Computed values

DD-PBE0 on HSE06 geometries gives the (Hf(Zr)–Ta(Zr)) defect complex in monoclinic zirconia (charge 0, spin 1/2, about C1 symmetry, nucleus: O with 1 Ta at 2.15 Å and 3 Zr at 2.18 to 2.29 Å, 2.15 Å from the atom with the most spin) an isotropic hyperfine interaction with the oxygen-17 nucleus of 1.54 MHz, a ¹⁷O anisotropic HFCC A_aniso (A∥ = A_iso + 2A_aniso) of -4.15 MHz, an electric quadrupole interaction constant eQV_zz/h of O-17 of -1.17 MHz and a Voronoi spin population of the atom of 0.043 electrons.

PW6B95-D3(BJ)//ωB97X-D3(BJ) predicts that the protonolysis channel of the gas-phase ScCl₃ + CH₃C(O)OH reaction leading to Sc(CH₃C(O)O)Cl₂ + HCl (remark: the same calculation in ωB97M-V missed its lab check on activation energies; the saddle lies below the separated products) has a ΔH‡(298 K) relative to separated reactants on the singlet surface of -75.7 kJ mol⁻¹.

HSE06 on r2SCAN geometries predicts that a Zn atom (bonded to 4 O; 3.84 Å from the defect) at interstitial H (charge +1; as a hydroxyl; nearest metals Zn at 2.4 Å, Zn at 2.4 Å, Zn at 2.5 Å, Zn at 2.7 Å and In at 2.7 Å) in a-In–Ga–Zn–O with cation ratio In:Ga:Zn = 1:1:4 (remark: such values missed their lab check; a learned potential made the glass) has a ⁶⁷Zn quadrupole coupling constant (C_Q) of -7.4 MHz.

r2SCAN gives an N vacancy with added H and F near the interface of Si3N4 on the polar faces of GaN (1.2 Å deep in a-Si₃N₄ on Ga-face GaN (0001), interface 1) (remark: one site in one model; not checked against measurements) a binding energy (positive if bound) relative to a free H atom and a free F atom (Fermi level at the CBM of GaN) of 7.86 eV.

HSE06 predicts that Ptᵢ in gallium nitride (charge +1, spin 1/2, about C1 symmetry, nucleus: Ga with 4 N at 1.90 to 1.95 Å, 3.63 Å from the atom with the most spin) (remark: the isotropic part lacks core polarization) has a Fermi contact term for ⁶⁹Ga of -23.3 MHz and a ⁶⁹Ga anisotropic hyperfine parameter b (A∥ = a + 2b) of 1.22 MHz.

one-shot HSE06 on r2SCAN+rVV10 orbitals and geometries predicts that a free-standing (101) film of 8 cation layers cut from polar orthorhombic (Pca21) HfO2 (polar axis c, with 4 H2O taken up on each face per 36 Å² cell) (remark: this method missed its lab check; it may have no barrier to the lower form; some molecules are loosely bound and turn easily; sensitive to the arrangement of H; only metastable; the k-mesh can miss a band edge) has a depth of the bulk valence band maximum below the vacuum level of the negative polar face of 7.60 eV.

r2SCAN+rVV10 predicts that a surface O atom (bonded to H and 2 Al; donating an H bond to O; 3.4 Å below the adsorbate-free surface's top heavy atom) beside intact adsorbed Ta(NMe2)5 on amorphous Al2O3 with 7.2 OH per nm² (coverage 0.45 per nm²) (remark: one small patch, and a learned potential made the glass; the surface is metastable, as it has a lower form; partly dissociated, with a bond stretched by over 18%; at best metastable, as a reacted form is lower; a bond of the surface opens) has an interatomic distance between bonded O and H atoms of 1.00 Å, an interatomic distance between bonded O and Al atoms of 1.77 Å and a H···O distance as donor D in D–H···O of 1.57 Å.

r2SCAN gives near-interfacial V_O defect with one H atom added, a-HfO₂ on a-Al₂O₃ (in the amorphous Al₂O₃, 0.1 Å away from interface 1) (remark: one site in one model; not checked against measurements) an E_b (positive if bound) vs. interstitial H 4.6 Å into amorphous Al₂O₃, E_F at the conduction band minimum of amorphous HfO₂ of -0.15 eV.

r2SCAN gives Ti(Mg) in magnesium aluminate spinel (Fd-3m) (remark: the spin is unsure) a number of unpaired electrons (q = +2) of 0.0, a number of unpaired electrons (q = +1) of 1, a number of unpaired electrons (q = 0) of 2, an on-site magnetic moment of Ti in the +1 charge state, integrated over the PAW sphere of 0.91 μB and an on-site magnetic moment of Ti in the 0 charge state, integrated over the PAW sphere of 1.72 μB.

HSE06 predicts that the (Al(Si)–Se(Si)) defect complex in silicon (charge 0, spin 1/2, about C3v symmetry, nucleus: Si with 3 Si at 2.34 Å and 1 Se at 2.50 Å, with the most spin, mean of 3 alike) (remark: probably depends on the cell's size) has a Voronoi spin population of the atom of 0.120 electrons, a N_s↑ − N_s↓ in the atom's PAW sphere of 0.004 electrons, a PAW-sphere p spin population of the atom of 0.040 electrons and a d-projected spin magnetization within the atom's PAW sphere of 0.001 electrons.

transition-state theory on r2SCAN+rVV10 predicts that Pt/Cu(110) (single adatom, 3% biaxial tensile strain) (remark: not checked against measurements; the adatom is metastable, as it's lower once it enters or rearranges the surface) has a hopping rate per path in the easiest direction at 25 °C of 11000 s⁻¹, a hopping rate per path in the easiest direction at 100 °C of 510000 s⁻¹, a hopping rate per path in the easiest direction at 250 °C of 3.8e+07 s⁻¹ and a hopping rate per path in the easiest direction at 400 °C of 4.1e+08 s⁻¹.

r2SCAN gives an extra Ge atom in organosilicate glass (SiCOH) with one methyl group to three Si (q = 0, average of the lowest-energy sites of the cells) (remark: not checked against measurements; the glass is a bond-switching model) a solution energy with bulk germanium as the reference state of 2.07 eV and a solution energy relative to a free Ge atom of -1.80 eV.